Computed values

According to r2SCAN+rVV10, Ca2La2Sb2N (I4/mmm) has an imaginary dielectric function ε2 (interband only) at 0.5 eV of 8.1, an imaginary dielectric function ε2 (interband only) at 0.75 eV of 5.1, an imaginary dielectric function ε2 (interband only) at 1 eV of 2.2, an imaginary dielectric function ε2 (interband only) at 1.25 eV of 1.5, an imaginary dielectric function ε2 (interband only) at 1.5 eV of 2.8 and an imaginary dielectric function ε2 (interband only) at 2 eV of 4.8. According to DFT (r2SCAN), Ag5Ba4Sr (P4/mmm, #123) has an imaginary dielectric function ε2 (interband only) at 0.5 eV of 15, an imaginary dielectric function ε2 (interband only) at 0.75 eV of 4.9, an imaginary dielectric function ε2 (interband only) at 1 eV of 3.0, an imaginary dielectric function ε2 (interband only) at 1.25 eV of 3.9, an imaginary dielectric function ε2 (interband only) at 1.5 eV of 5.6 and an imaginary dielectric function ε2 (interband only) at 2 eV of 6.0.